First-principles data

At the GGA-PBE level, HfTi$_2$C$_3$ (C2/m) shows a mean distance from the Ti site to its 6 nearest neighbours of 2.207 Å.

According to rev-vdW-DF2, TiNiP$_2$S$_6$ (C2) has a mean distance from the Ti site to its 6 nearest neighbours of 2.477 Å.

According to PBE+D3(BJ), ordered Ti$_{0.25}$Zr$_{0.75}$S$_{0.5}$Se$_{1.5}$ (Pm) has a mean distance from the Ti site to its 6 nearest neighbours of 2.544 Å.

At the rVV10 level, TiPt$_3$S$_4$Se$_4$ (P2/m) shows a mean distance from the Ti site to its 6 nearest neighbours of 2.593 Å.

According to GGA-PBEsol, Ti$_4$Cr$_3$N$_7$ (C2/m) has a mean distance from the Ti site to its 6 nearest neighbours of 2.082 Å.

According to GGA-PBE, Sr$_2$TiSnO$_6$ (C2/m) has a mean distance from the Ti site to its 6 nearest neighbours of 1.979 Å.

At the GGA-PBEsol level, TiBiFe2O6 (C2/m) (remark: not the ground state) shows a mean distance from the Ti site to its 6 nearest neighbours of 2.234 Å.

According to r²SCAN, Ti$_3$SiO$_8$ (C2/m) has a mean distance from the Ti site to its 6 nearest neighbours of 1.957 Å.

At the r²SCAN level, ordered TiS$_{1.25}$Te$_{0.25}$Se$_{0.5}$ (Cm) shows a mean distance from the Ti site to its 6 nearest neighbours of 2.507 Å.

At the PBE+D3(BJ) level, TiSnS4 (P2/m) shows a mean distance from the Ti site to its 6 nearest neighbours of 2.450 Å.

According to GGA-PBE, TiSi3O8 (C2/m) has a mean distance from the Ti site to its 6 nearest neighbours of 1.942 Å.

At the GGA-PBE level, Ta$_3$TiC$_4$ (C2/m) shows a mean distance from the Ti site to its 6 nearest neighbours of 2.210 Å.

According to PBE+D3(BJ), W2Ti2S7Se (Cm) has a mean distance from the Ti site to its 6 nearest neighbours of 2.437 Å.